compound	case	functional	remark	energy change on adsorption of the intact molecule (negative if bound) [eV]
clean Cu(111)	tricarbonyl(trimethylenemethane)ruthenium adsorbed on a full inhibitor layer of 1-octanethiol (bound by OctSH → C8H17S* + ½ H2; 6.1 per nm²), less one molecule per cell,, 1.48 nm² cell	optB88-vdW//r²SCAN+rVV10	not checked against measurements	-0.79
α-cristobalite SiO2(101) with 4.9 single silanols per nm²	MoOCl4 adsorbed, 1.63 nm² cell	r²SCAN+rVV10	not checked against measurements	-0.94
bare W(110)	HfCl4 adsorbed on a full inhibitor layer of ethanol (bound by EtOH → C2H5O* + ½ H2; 6.7 per nm²), less one molecule per cell,, 1.48 nm² cell	r²SCAN+rVV10	not checked against measurements; it binds more strongly between the inhibitors; the reference layer relaxed to a lower form	-0.39
clean TiN(100) surface	(2,4-dimethylpentadienyl)(ethylcyclopentadienyl)ruthenium adsorbed on a full inhibitor layer of butylphosphonic acid (bound by BuPO3H2 → PC4H10O3* + ½ H2; 5.6 per nm²), less one molecule per cell,, 1.78 nm² cell	optB88-vdW//r²SCAN+rVV10	not checked against measurements	-0.93